Calculated properties

- OH-terminated α-cristobalite SiO2(101) with 4.9 single Si-OH groups per nm², band of the O-H stretch of hydrogen-bonded OH bonded to Si (2 modes per cell) at the reacting site after the step Hf-O-H* + SiH(NMe2)3 → Hf-O-SiH(NMe2)2* + HNMe2 (earlier: HfCl4 binds at O-H and loses Cl as HCl, then H2O replaces the grafted group's Cl with OH, releasing HCl (three times)), 1.6 nm² surface cell: r²SCAN+rVV10 (remark: not checked against measurements; the product may have lower forms) infrared intensity (per cell, field normal to the surface) 720 km/mol